| crystal | symmetry | case | functional | remark | relative volume change [%] |
|---|---|---|---|---|---|
| Ni4Co5Ir | P3m1, trigonal | at a pressure of 5 GPa | DFT-PBEsol | - | -1.929 |
| Ba3SiS4O | R3m, rhombohedral | at a pressure of 1 GPa | hybrid DFT (HSE06) | - | -2.344 |
| ErRbS2 | R-3m, rhombohedral | at a pressure of 6 GPa | DFT-PBEsol | - | -10.11 |
| NiFe3Co4 | P-4m2, tetragonal | at a pressure of 3 GPa | DFT-PBEsol | - | -1.348 |
| CaCoSb2 | P4/nmm | at 8 GPa | DFT-PBEsol | - | -10.77 |
| Lu4SrBa2O9 | R32, rhombohedral | at a pressure of 10 GPa | DFT (r2SCAN) | - | -6.962 |
| ScFe2Ga4 | I4/mmm | at 4 GPa | DFT-PBEsol | - | -2.897 |
| hexagonal dichromium nitride | - | at a pressure of 16 GPa | DFT (r2SCAN) | - | -4.474 |
| Cr2PdTe6 | P-31m | at 2 GPa | DFT-PBEsol | - | -3.632 |
| COSe | R3m, rhombohedral | at a pressure of 2 GPa | HSE06+D3 | - | -20.90 |
| C22F14 | C2/m | at 4 GPa | HSE06+D3 | doubtful: two programs disagree under rVV10 | -15.73 |
| In6N4PAs | P3m1, trigonal | at a pressure of 4 GPa | DFT (r2SCAN) | - | -3.692 |
| InSbSeTe2 | R3m, rhombohedral | at a pressure of 6 GPa | r2SCAN+D3(BJ) | - | -11.74 |
| V2B | I4/mcm, tetragonal | at a pressure of 5 GPa | DFT (r2SCAN) | - | -1.873 |
| SnAl2MgO6 | P-3m1, trigonal | at a pressure of 4.5 GPa | HSE06+D3 | - | -5.932 |
| Ni2Nb5 | I4/mmm, tetragonal | at a pressure of 16 GPa | DFT (r2SCAN) | - | -7.108 |